Mg$_4$HgTe$_5$ (space group R$\bar{3}$m, #166) | r2SCAN | lattice parameter along the a axis 4.225 Å | c-axis lattice parameter 52.12 Å | mass density 5.786 g cm⁻³ | average nearest-neighbor distance 2.986 Å | shortest Hg–neighbor distance in the first coordination shell 3.059 Å | largest Hg–ligand distance in the first coordination shell 3.059 Å
Cu2CdSiO2Te2 (space group C2) | HSE06 | calculated VBM–CBM gap 1.47 eV
Gd$_3$Co$_2$Zn (space group P4/mmm, #123), on the lattice of Lu3Co2Zn | PBEsol | bulk modulus 112 GPa
MgCdSeTe (space group P3m1, #156) | PBE0 | calculated VBM–CBM gap 2.42 eV
BaVSe$_2$H (space group P4/mmm, #123) | HSE06 (remark: not the ground state) | net magnetic moment μ 0.00 Bohr magnetons per atom
Au2ZnSiS2Te2 (space group C2) | PET-MAD-S 1.6 (machine-learned potential) | bulk modulus 39 GPa
ZnSi$_5$ (space group Cmmm, #65) | PBEsol | lowest ω$_{opt}$(Γ) (< 0 if imaginary) -102.1 1/cm
B$_2$AsSb (space group R3m, #160), on the lattice of B2PSb | PET-OMAD-S (machine-learned potential) | C$_{44}$ 78.67 GPa | Poisson's ratio (Hill) 0.256 | isotropic aggregate V$_P$ 6.633 km s⁻¹ | aggregate shear-wave velocity V$_S$ 3.798 km s⁻¹ | θ$_D$ from the mean sound velocity 514.3 K
NiTa2O6 (space group Cmmm) | mBJ (remark: not the ground state; doubtful) | electron effective mass m* 1.00 m_0
plutonium(III) oxysulfide (space group P$\bar{3}$m1, #164), +2.4% uniaxial strain along [0001], other dimensions held | PBEsol | lowest ω$_{opt}$(Γ) (< 0 if imaginary) 77.37 1/cm
sulfur (space group C222$_1$, #20) | r2SCAN+D3(BJ) (remark: doubtful: it relaxed to a cell whose proportions differ from the given one's by over 8%) | direction-averaged hole mass m$_h$ (harmonic mean) 0.869 m_0 | Voigt–Reuss–Hill shear modulus 7.28 GPa | VRH-averaged elastic modulus E 18.01 GPa | Poisson's ratio (Hill) 0.237 [measured: S (Fddd): Young's modulus 19.5 GPa; S (amorphous, glassy): Poisson's ratio 0.379 (273 K); S (orthorhombic, Fddd): shear modulus 5.3 GPa (single crystal, 298 K, isotropic aggregate value)]
Ca$_2$YRuO$_6$ (space group C2/m, #12) | HSE06 (remark: not the ground state) | mass density 4.734 g cm⁻³ | average nearest-neighbor distance 2.049 Å | lattice parameter along the a axis 9.648 Å | cell parameter along the b axis 5.690 Å | c-axis lattice parameter 5.650 Å | cell angle beta (conventional cell) 124.1 deg
SrCu$_2$CdSb$_2$ (space group P$\bar{3}$m1, #164) | HSE06 | atomic volume 23.0 A^3/atom
Zr$_4$P (space group Pm$\bar{3}$m, #221) | r2SCAN | bulk modulus 110 GPa
zinc blende iron mononitride (space group F$\bar{4}$3m, #216) | r2SCAN | C$_{44}$ 124.0 GPa | Poisson's ratio (Hill) 0.362 | isotropic aggregate V$_P$ 8.186 km s⁻¹ | aggregate shear-wave velocity V$_S$ 3.808 km s⁻¹ | θ$_D$ from the mean sound velocity 606.8 K
Ag$_2$CuAsSe$_4$ (space group C2, #5) | HSE06 | calculated VBM–CBM gap 0.24 eV
HfZr$_2$Se$_6$ (space group P$\bar{3}$m1, #164) | r2SCAN | ΔE$_f$ -1.18 eV/atom
hexagonal molybdenum disilicide, +1.5% uniaxial strain along [0001] | HSE06 | calculated E$_g$ (direct) 1.213 eV | ΔE vs. the undeformed cell 3.511 meV atom⁻¹ | uniaxial stress (+ tensile, − compressive) 5.689 GPa
AlZn$_2$SbO$_6$ (space group R3, #146) | TASK | direction-averaged hole mass m$_h$ (harmonic mean) 2.562 m_0
Nb2AlC MAX phase (space group P63/mmc), +2.4% shear strain between [1-100] and [11-20] | r2SCAN | electronic DOS in a window of about ±0.2 eV centered on the Fermi energy 0.370 states/eV per atom | ΔE vs. the undeformed cell 3.069 meV atom⁻¹ | σ$_{shear}$ 2.610 GPa
LaPt$_2$Zn$_2$ (space group P4/mmm, #123) | PBEsol | atomic volume 19.1 A^3/atom
Zr2IrNi3Si4 (space group P-4m2), +1% biaxial strain in the (001) plane, other dimensions held | r2SCAN | average nearest-neighbor distance 2.403 Å | shortest Zr–neighbor distance in the first coordination shell 2.961 Å | largest Zr–ligand distance in the first coordination shell 3.409 Å
Ti4CuNi (space group P4/mmm), at 2 GPa | r2SCAN | lattice parameter along the a axis 2.950 Å | c-axis lattice parameter 10.09 Å | mass density 5.934 g cm⁻³ | average nearest-neighbor distance 2.632 Å | shortest Ni–neighbor distance in the first coordination shell 2.588 Å | largest Ni–ligand distance in the first coordination shell 2.588 Å
ZrSiS$_4$ (space group I4$_1$/amd, #141) | HSE06 | mass density 3.256 g cm⁻³ | average nearest-neighbor distance 2.200 Å | lattice parameter along the a axis 8.302 Å | c-axis lattice parameter 7.325 Å | mean distance between the S site and its first-shell neighbors 2.110 Å
Zn6MnO8 (space group Fm-3m) | PBEsol | direction-averaged hole mass m$_h$ (harmonic mean) 0.901 m_0 | maximum spin magnetic moment on a single atom 2.470 μB
LaCN$_2$Cl (space group P2$_1$/m, #11), -3.6% biaxial strain in the (001) plane, other dimensions held | revTPSS | ΔE vs. the undeformed cell 35.01 meV atom⁻¹ | average in-plane stress (tensile positive) -10.34 GPa
CaNiO$_2$ (space group P4/mmm, #123), at 8 GPa | rigid-ion Morse (force field) (remark: doubtful: it relaxed to a cell whose proportions differ from the given one's by over 8%) | atomic volume 11.4 A^3/atom
Ta2NbC3 (space group I4/mmm) | SCAN (remark: doubtful: it includes the strain energy of another functional's geometry) | ΔE relative to the Cmcm configuration -1.712 meV atom⁻¹
RuRhCo$_2$Al$_4$ (space group I4/mmm, #139) | BLYP | electronic DOS in a window of about ±0.2 eV centered on the Fermi energy 0.282 states/eV per atom
strontium aluminum niobate (space group P4/mmm, #123), +1% uniaxial strain along [001] | SevenNet-l3i5+D3(BJ) (machine-learned potential) | atomic volume 12.3 A^3/atom
UCo2Ge2 (space group I4/mmm), +2.4% biaxial strain in the (001) plane, other dimensions held | SevenNet-l3i5 (machine-learned potential) | ΔE vs. the undeformed cell 17.22 meV atom⁻¹ | average in-plane stress (tensile positive) 6.991 GPa
Cd3NbAu4 (space group P4/mmm) | r2SCAN | ΔE$_f$ -0.19 eV/atom